CsSnF3 (R3m) by r2SCAN -> net magnetization 0.00 μB/atom
KPd2As2 (Pnma) by r2SCAN -> net magnetization 0.00 μB/atom
Ca3La2Si4B4O20 (P-1) by HSE06 -> net magnetization 0.00 μB/atom
PdCa2C6 (R-3m) by r2SCAN -> net magnetization 0.00 μB/atom
In2Pb3Te3I2 (Cmcm) by r2SCAN -> net magnetization 0.00 μB/atom
W2In3O4 (P2_1/m) by r2SCAN+rVV10 -> net magnetization 0.00 μB/atom
PtRhGe2 (Pmn2_1) by revTPSS -> net magnetization 0.00 μB/atom
Pt33Te31 (R3m) by r2SCAN+rVV10 -> net magnetization 0.00 μB/atom
GaBiO3 (R-3) by vdW-DF3-opt2 -> net magnetization 0.00 μB/atom
Mg2GeS4 (Fd-3m) by r2SCAN -> net magnetization 0.00 μB/atom
CdNaKTe2 (P3m1) by r2SCAN+rVV10 -> net magnetization 0.00 μB/atom
TiTe (P63/mmc) by r2SCAN+rVV10 -> net magnetization 0.00 μB/atom
BeRb2SiTe2Se2 (C2/c) by PBEsol -> net magnetization 0.00 μB/atom
La6NaO9 (R-3m) by r2SCAN -> net magnetization 0.00 μB/atom
P15S2 (P2_1/c) by r2SCAN+rVV10 -> net magnetization 0.00 μB/atom
IrGa3La4O12 (P2_1/c) by r2SCAN -> net magnetization 0.00 μB/atom